A C atom (bonded to 3 H and C; one of 3 alike) of intact adsorbed AlEt3 on Si(100)-(2×1), with one F on each dimer atom (coverage 0.85 per nm²) was studied in r2SCAN+rVV10 (remark: at best metastable, as a reacted form is lower), where its interatomic distance between bonded C and H atoms equals 1.09 Å, its length of the C–C bond equals 1.54 Å and its height along the surface normal, measured from the adsorbate-free slab's topmost heavy atom equals 2.5 Å.

Within collision-limit rate theory on PW6B95-D3(BJ)//ωB97X-D3(BJ), the gas-phase protolysis GaF3 + H2O2 → Ga(OOH)F2 + HF (remark: the same calculation in ωB97M-V missed its lab check on rates; no saddle was found, and the real rate may be far lower) is found to have a common logarithm of an upper bound on the second-order rate coefficient in cm³ molecule⁻¹ s⁻¹ at 100 °C in the infinite-pressure limit of -13.1, a common logarithm of an upper bound on the second-order rate coefficient in cm³ molecule⁻¹ s⁻¹ at 200 °C in the infinite-pressure limit of -12.4, a common logarithm of an upper bound on the second-order rate coefficient in cm³ molecule⁻¹ s⁻¹ at 300 °C in the infinite-pressure limit of -11.8 and a common logarithm of an upper bound on the second-order rate coefficient in cm³ molecule⁻¹ s⁻¹ at 400 °C in the infinite-pressure limit of -11.4.

Within r2SCAN on HSE06 geometries, Pt on Ti's site in rutile TiO2 (space group P42/mnm) (charge -1, spin 1/2, about D2h symmetry, nucleus: Ti with 6 O at 1.88 to 1.99 Å, 3.58 Å from the atom with the most spin, mean of 4 alike) (remark: not checked against measurements) is found to have a quadrupole coupling constant eQV_zz/h for titanium-47 of -25.1 MHz.

Within DFT (r2SCAN), ZnSe (F-43m) with Na on 1.56% of the Zn sites (3.4×10²⁰ cm⁻³) (periodic array of neutral dopants, at the undoped r2SCAN lattice, no spin-orbit coupling) (remark: not checked against measurements) is found to have a Fermi level position below the VBM in a rigid-band model of the undoped host with the same number of holes of 0.091 eV and a rigid-band density of states at the Fermi level of the undoped host at the same hole concentration of 5.7e+21 per eV per cm³.

B on Si's site in Si2N2O (space group Cmc21) (net spin 2 μB at charge +1 and 1 μB at charge 0) was studied in DFT (r2SCAN) (remark: one charge would lose its carrier to a band; such energies were too low in their lab check), where its vertical emission energy for radiative capture of an electron by the defect in charge state +1 equals 5.27 eV and its optical ionization energy (vertical) for hole detrapping from charge +1 equals 0.36 eV.

Within DFT (r2SCAN), Al substituting for Si at the coincidence interface of tetragonal MoSi2(110) with Ta-terminated WC-type TaN(0001) (one solute atom per 0.71 nm², matched at 4:9 surface cells, rotated by 0.1°, TaN strained by 2.8% and 2.5%) (remark: not checked against measurements; an idealized interface, with no sites tried inside the TaN; the host has moments that may be an artifact; the conductor would break within itself first) is found to have an energy of segregation to the TaN free surface created by fracture, from a substitutional site in bulk MoSi2 (negative if exothermic) of 0.52 eV.

Ru on Al's site in wurtzite AlN (space group P63mc) (charge -1, spin 1, about C3v symmetry, nucleus: Al with 4 N at 1.88 to 1.90 Å, 5.41 Å from the atom with the most spin, mean of 3 alike) was studied in hybrid DFT (HSE06) (remark: the ground state is unsure; the isotropic part lacks core polarization), where its a_iso(²⁷Al) equals 0.94 MHz and its axial part b of the aluminum-27 hyperfine interaction (A∥ = A_iso + 2b) equals 0.15 MHz.

HfO2 in the tetragonal P42/nmc structure with Lu replacing 6.25% of the cations, charge-balanced by vacancies on 1.56% of the O sites (clamped to the polar phase's (111) plane at -2% biaxial strain, in its own lowest orientation, one quasi-random Hf30Lu2O63 cell) was studied in DFT (r2SCAN) (remark: not checked against measurements; the tetragonal cell is distorted, and is tetragonal only on average), where its shortest pseudocubic lattice parameter equals 5.081 Å, its median of the three pseudocubic lattice parameters equals 5.096 Å and its longest pseudocubic axis equals 5.233 Å.

monolayer MoTe2 with an adsorbed Mn_4 cluster (lowest form found, unreacted with the surface) was studied in r2SCAN+rVV10 (remark: this method missed its lab check; an atom lies within the surface; includes the cost of raising sunken adatoms to the surface; rests on an intact structure that is metastable against reacting with the surface), where its energy per atom to break the cluster up completely into isolated adatoms on the surface equals -0.83 eV and its energy to remove one atom from the cluster as an isolated adatom equals -0.32 eV.

the first intermediate in the aqueous cleavage of the Si-N bond of Si(OSiH3)3-NHSiH3 (a cluster model of silicon oxynitride) by HF2⁻ with NH4⁺ (3 further explicit waters, etchant at 1 mol/L, its parts already together, associative path; at this point: adduct) was studied in ωB97M-V/SMD//B3LYP-D4, where its Si(central)–N(leaving) Wiberg index equals 0.73, its IAO net charge q(Si) of the central atom equals 1.84 e, its IAO charge on the leaving N equals -1.16 e and its Wiberg index of the Si–F bond just formed equals 0.41.

The reaction Ni* + F* + H(Me2amd)(g) → Ni(Me2amd)* + HF(g) (Me2amd = N,N'-dimethylacetamidinate) at a top Ni atom (originally bonded to 5 F) on (110) surface of NiF2 (1.20 nm² cell) was studied in rev-vdW-DF2//r2SCAN+rVV10 (remark: not checked against measurements; its electronic state is in doubt), where its ΔE_rxn for the ligand-uptake step equals -1.08 eV.

one Ca atom on free-standing monolayer 1H-MoS2 with Nb in place of one Mo (where it lands, in a periodic sheet of 81 atoms) was studied in HSE06+rVV10 on r2SCAN+rVV10 geometries (remark: the spin state depends on the k-mesh), where its absolute HOMO level on the vacuum scale, atom side equals -3.35 eV and its absolute LUMO level on the vacuum scale, atom side equals -3.07 eV.

An O atom (bonded to 2 In and 1 Ga; 3.28 Å from the defect) at an O vacancy holding one H (charge -1; as H on metal; the missing O was bonded to 3 In and 1 Ga; nearest metals In at 1.6 Å, Ga at 1.7 Å, In at 2.4 Å, In at 2.4 Å and Ga at 3.6 Å) in amorphous oxide of In and Ga in the atomic ratio 1:1 was studied in HSE06 on r2SCAN geometries (remark: such values missed their lab check; a learned potential made the glass; metals trap two of the electrons, and in HSE06 such forms are almost never as stable as charge +1), where its ¹⁷O C_Q equals 4.45 MHz.

a Ga vacancy near the Si3N4 interface on both polar faces of Al0.25Ga0.75N (0.7 Å into the Al0.25Ga0.75N from interface 1, the metal face, (0001), of Al0.25Ga0.75N against Si3N4, at a site bonded to 4 N) was studied in DFT (r2SCAN) (remark: one site in one model; includes a wider rearrangement of the stack; the same calculation in HSE06 missed its lab check), where its Fermi level position above the Al0.25Ga0.75N VBM where the stable charge state changes between +1 and -1 equals 1.42 eV.

Within hybrid DFT (HSE06), an N atom (bonded to 3 N at 1.52 to 1.54 Å; 0.2 Å from the defect's centre; 6.0 Å into the GaN from the interface at the Ga face (0001) of GaN) at a Ga vacancy (charge +3; 6.1 Å into the GaN from the interface at the Ga face (0001) of GaN) in a stack of Al2O3/GaN(0001) stack (remark: one small model of the interface; the glass has partly ordered; atoms move off their sites) is found to have a q_N (IAO, ground state) of 0.03 e.

an extra Cl atom in amorphous Ta50Si20N30 (mean over cells, without zero-point energy) was studied in PBEsol on rescaled r2SCAN geometries (remark: not checked against measurements; a lower path may have been missed; the chain of hops may not join up in DFT; for H in metallic glasses such barriers are mostly above the measured ones; a learned potential made the glass), where its per-atom activation energy of the permeation coefficient with Cl2 gas as the reference state equals 3.73 eV.

An O atom (bonded to 3 In and 1 Zn; 3.01 Å from the defect) at an O vacancy holding one H (charge +1; as H on metal; the missing O was bonded to 3 In and 1 Zn; nearest metals In at 2.1 Å, In at 2.2 Å, Zn at 2.6 Å, In at 2.7 Å and Zn at 2.9 Å) in a-In–Ga–Zn–O with cation ratio In:Ga:Zn = 3:1:1 was studied in LAK on r2SCAN geometries (remark: such values missed their lab check; a learned potential made the glass), where its ¹⁷O C_Q equals 2.78 MHz.

Within DFT (r2SCAN), an O atom (bonded to 2 Ga and 1 Zn; 3.67 Å from the defect) at interstitial H (charge -1; as a hydroxyl; nearest metals Zn at 2.3 Å, Zn at 2.4 Å, Ga at 2.6 Å, Zn at 2.6 Å and In at 3.0 Å) in a-In–Ga–Zn–O with cation ratio In:Ga:Zn = 1:3:6 (remark: such values missed their lab check; a learned potential made the glass; metals trap two of the electrons, and in HSE06 such forms are almost never as stable as charge +1; includes a lasting rearrangement of the glass) is found to have a ¹⁷O C_Q of 5.21 MHz and a quadrupole asymmetry parameter η of 0.62.

Within RPBE, NiAl (CsCl prototype), Σ5 (210)[001] symmetric tilt GB, Ti on Ni site (one solute atom per 0.73 nm²) (remark: not checked against measurements) is found to have a Rice-Wang change in work of separation per solute atom, solute at its most stable site on either fracture surface (negative if embrittling) of -0.44 eV.

Within DD-PBE0 on HSE06 geometries, Be substituting for C (Be(C)) in 4H-silicon carbide (4H polytype, charge +1, spin 3/2, on the quasi-cubic site of C, about C3v symmetry, nucleus: C with 4 Si at 1.87 to 1.89 Å, 3.12 Å from the atom with the most spin, mean of 6 alike) (remark: this charge is never the stable one) is found to have an isotropic HFCC for ¹³C of 5.21 MHz, a dipolar ¹³C hyperfine coupling constant T (A∥ = a_iso + 2T) of 2.41 MHz and a Voronoi atomic spin population ρ of 0.068 electrons.

Within r2SCAN+rVV10, the isolated Zr adatom on Ni(111) at an A step (square microfacet) is found to have a ΔE(terrace → step foot) of -1.130 eV.

Within ωB97M-V/C-PCM//B3LYP-D4, the aqueous cleavage of the Si-Si bond of Si(SiH3)F2-SiH3 (a cluster model of silicon) by HF2⁻ (no further explicit waters, etchant at 1 mol/L, associative path) (remark: this method missed its lab check; with so few waters the barrier may be far off) is found to have a largest free energy barrier at 25 °C measured from the reactants or any preceding minimum of 61.3 kJ mol⁻¹ and a log10 k (Eyring, per bond, k in s⁻¹, 25 °C, 1 M etchant) of 2.0.

a metal-ferroelectric-metal stack of (111)-oriented Pca2_1 Hf0.5Zr0.5O2 and Rh(111) electrodes at zero bias (6 cation planes thick, ordered alloy, fcc Rh strained to fit the film, abrupt single-domain model, polarization counted from cubic fluorite, with 1/2 O added for each outermost cation at its top interface, polarized toward the top interface, at the interface that the polarization points toward) was studied in r2SCAN+rVV10 (remark: not checked against measurements; the film reconstructed here), where its number of contacts from film Zr to electrode Rh, normalized by interface area equals 13.3 per nm², its d_min(Zr_film–Rh_electrode) equals 3.17 Å and its mean separation of film Zr and electrode Rh atoms in contact across the interface equals 3.35 Å.

gaseous GaC9H21S3 in the saturated vapor over solid Ga2(C3H7S)6 (C3H7S has SMILES CC(C)[S-]) (molecular crystal, space group P-1, 1 formula unit per primitive cell, hypothetical packing copied from the Al analogue, an ordered model of a disordered crystal) was studied in r2SCAN+rVV10//rev-vdW-DF2 (remark: the same calculation in rev-vdW-DF2 missed its lab check on differences between like compounds; melting and decomposition are ignored), where its mole fraction in the saturated vapor at a total pressure of 1 Torr equals 0.71.